1. RbAgPu2Cl8 (P2/m): r2SCAN+rVV10 shifted to the HSE06 gap energy at which direct absorption first reaches 10 per micrometre 5.87 eV
2. cubic PbS (110) covered by tetragonal CuAlS2 (110): r2SCAN+rVV10 with HSE06 band edges (remark: this method missed its lab check) CBO (CuAlS2 relative to PbS) 2.40 eV
3. MgCoFeO4 (P4_122): r2SCAN+U bulk modulus 194 GPa
4. Ag2CdSiTe2Se2 (C2): r2SCAN+rVV10 square root of the per-axis mean-square displacement (MSD) of Ag at 298 K 0.211 Å, square root of the per-axis mean-square displacement (MSD) of Cd at 298 K 0.164 Å, square root of the per-axis mean-square displacement (MSD) of Si at 298 K 0.113 Å, square root of the per-axis mean-square displacement (MSD) of Te at 298 K 0.149 Å, square root of the per-axis mean-square displacement (MSD) of Se at 298 K 0.142 Å
5. C26H42Si2 (P-1): r2SCAN+rVV10 average Bader charge of C -0.20 e
6. TaCuAu (P-6m2): DFT-r2SCAN electric field gradient Vzz at Au 13.9 ×10²¹ V/m², Au quadrupolar asymmetry parameter ηQ 0.00, Au quadrupolar coupling constant CQ (absolute value) 184 MHz, highest Au NQR frequency 92.1 MHz
7. orthorhombic Ti3B4 (001) grown on tetragonal NbAs (001): r2SCAN+rVV10 (remark: the work of separation and contact potential missed their lab checks) work of separation W_sep 2.38 J m-2, Φ(Ti3B4) − Φ(NbAs) -0.63 eV
8. VOCl (Pmmn): r2SCAN + spin-orbit coupling V orbital moment for magnetization along [110] -0.032 Bohr magnetons, m_orb(V) for M ∥ [1 −0.77 0] -0.032 Bohr magnetons
9. chalcopyrite CdSiAs2 (I-42d), Cd on As's site: DFT-HSE06 (+/0) charge transition level above the VBM 0.97 eV, (+/0) charge transition level below the CBM 0.46 eV, (0/-) charge transition level above the VBM 1.10 eV, (0/-) charge transition level below the CBM 0.33 eV
10. Ba3ZnON2 (P4/mmm), lanthanum at the barium position, Wyckoff position 2h (0.5, 0.5, 0.28), at the chemical potential limit most favourable to the defect: r2SCAN with HSE06 band edges (remark: further charges may be stable) E_form at the VBM (q = +1) -0.80 eV, E_form at the VBM (q = 0) 0.48 eV
11. Sc3FeCo2 (P4/mmm): DFT-r2SCAN average iron spin moment with its induced spin polarisation included 1.98 Bohr magnetons, average cobalt spin moment with its induced spin polarisation included 0.96 Bohr magnetons
12. TaNi14Si (P4/mmm): DFT-r2SCAN unscreened plasma frequency 2.86 eV, √⟨v_F²⟩ 2.03 ×10⁵ m/s, ρ·λ 15.6 ×10⁻¹⁶ Ω m², lowest Drude plasma frequency 2.54 eV, Drude plasma energy (maximum over directions) 3.01 eV, resistivity × MFP along the best axis 14.4 ×10⁻¹⁶ Ω m²
13. BiBr2Cl (C2/m): r2SCAN+rVV10 vibrational entropy at 50 K 45.6 J/(mol K), vibrational entropy at 100 K 93.2 J/(mol K), vibrational entropy at 200 K 154.8 J/(mol K), vibrational entropy at 298 K 193.2 J/(mol K), vibrational entropy at 600 K 262.0 J/(mol K), vibrational entropy at 1000 K 312.4 J/(mol K)
14. CoIrGa2 (Fm-3m): r2SCAN + spin-orbit coupling Co orbital magnetic moment (spin quantization axis along c) 0.005 Bohr magnetons, Ir orbital magnetic moment (spin quantization axis along c) 0.011 Bohr magnetons, μ_orb of Co (spins ∥ a) 0.040 Bohr magnetons, μ_orb of Ir (spins ∥ a) 0.013 Bohr magnetons
15. WNiIr (Imm2): DFT-r2SCAN W quadrupolar asymmetry parameter ηQ 0.46
16. BaGeSi3O9 (P-6c2), aluminum at the silicon position, under the most favorable growth conditions for the defect: r2SCAN with HSE06 band edges (remark: further charges may be stable) ΔHf (EF = E_VBM + Eg/2) 0.68 eV